Calculated properties

NbS (No. 187)
functional: r²SCAN
lattice constant a: 3.302 Å
lattice constant c: 3.312 Å
observed: a = 3.32, c = 3.23 Å (WC type, S-poor, in equilibrium with Nb, X-ray powder diffraction)

amorphous-phase Al2O3, θ(F) = 7.2 nm⁻², ligand transfer F* + SiCl2(CH3)2 → Cl* + SiFCl(CH3)2, which hands Cl to a top Al atom (originally bonded to 2 O and 2 F), 1.11 nm² cell
functional: rev-vdW-DF2//r2SCAN+rVV10
remark: r2SCAN+rVV10 missed its lab check on barriers; one patch of a glass that a learned potential made; the barrier may be largely the molecule's release from another site; the surface is metastable, as it has a lower form
activation barrier (from the adsorbed state): 0.80 eV
transition-state energy (relative to the separated reactants): 0.10 eV
reverse barrier (from the adsorbed products): 0.86 eV

oxidation by the HO2⁻ anion in water of the Ge-Si bond in a Ge(OSiH3)(SiH3)2-SiH3 cluster representing SiGe with a native oxide layer, 3 further explicit waters, etchant at 1 mol/L, multistep oxidation
functional: r2SCAN-D4/SMD//B3LYP-D4
remark: this method missed its lab check; no saddle was found, so a constrained structure stands in for it
Gibbs energy of the first transition state relative to the separated reactants (Ge-O forms, 25 °C): 20.1 kJ/mol

Si0.5Ge0.5(100)-(2×1), one H per dimer atom, with 3.3 HCl nm⁻² adsorbed, 1.23 nm² cell
functional: HSE06//r2SCAN+rVV10
remark: a rebuilt layer, which a real surface needn't reach; one random arrangement of the alloy; r2SCAN+rVV10 missed its lab check on level shifts
shift of the vacuum level from the unmodified surface (against the potential deep in the slab): 0.50 eV

non-crystalline In–Ga–Zn oxide with [In]:[Ga]:[Zn] = 4:1:1, In atom (bonded to 5 O and 1 H; to 6 O without the defect; 2.30 Å from the defect) at an O vacancy holding one H (charge +1; as H on metal; the missing O was bonded to 4 In; nearest metals In at 2.0 Å, In at 2.3 Å, In at 2.6 Å, In at 2.6 Å and In at 3.5 Å)
functional: HSE06 on r2SCAN geometries
remark: such values missed their lab check, which had only other elements; a learned potential made the glass
quadrupole coupling C_Q of ¹¹⁵In: 126 MHz

ligand-exchange pathway from GeH4 + SiH3N(CH3)2 to GeH3N(CH3)2 + SiH4 in the gas phase
functional: transition-state theory with Eckart tunneling on PBE0-D3(BJ)//ωB97X-D3(BJ)
remark: not checked against measurements
log10 of the rate constant in cm³ molecule⁻¹ s⁻¹ (100 °C, high-pressure limit): -32.6
log10 of the rate constant in cm³ molecule⁻¹ s⁻¹ (200 °C, high-pressure limit): -28.6
log10 of the rate constant in cm³ molecule⁻¹ s⁻¹ (300 °C, high-pressure limit): -26.0
log10 of the rate constant in cm³ molecule⁻¹ s⁻¹ (400 °C, high-pressure limit): -24.1

clean (110) facet of Mo, reaction Si(nPr)(OMe)3 → SiC5H13O2* + CH2O* + H* (in which further bonds part too; Si(nPr)(OMe)3 = trimethoxy(propyl)silane), 1.12 nm² cell, gas at 10 Pa
functional: transition-state theory on r2SCAN+rVV10
remark: this method missed its lab check on sticking probabilities; other bonds change too; with estimated vibrations
log10 of the reverse rate constant in s⁻¹ (250 °C): -4.9

α-cristobalite SiO2(101) surface with a single-silanol density of 4.9 nm⁻², reaction O-Mo(NMe2)3* + H2O → O-Mo(NMe2)2(OH)* + HNMe2 (co-reactant's ligand exchange; following O-H* + Mo(NMe2)4 → O-Mo(NMe2)3* + HNMe2; the grafted Mo is bonded to one O of the surface), 1.63 nm² cell
functional: transition-state theory on HSE06-D3(BJ)//r2SCAN+rVV10
remark: r2SCAN+rVV10 missed its lab check on barriers; a lower path may exist; the products lie above the transition state
log10 of the rate of crossing the barrier in s⁻¹ (from the gas at 1 Torr, per free site, 100 °C): 4.1
log10 of the rate of crossing the barrier in s⁻¹ (from the gas at 1 Torr, per free site, 200 °C): 3.4
log10 of the rate of crossing the barrier in s⁻¹ (from the gas at 1 Torr, per free site, 300 °C): 3.0
log10 of the rate of crossing the barrier in s⁻¹ (from the gas at 1 Torr, per free site, 400 °C): 2.7
log10 of the rate constant of crossing the barrier in s⁻¹ (from the adsorbed state, 100 °C): 7.8
log10 of the rate constant of crossing the barrier in s⁻¹ (from the adsorbed state, 200 °C): 8.6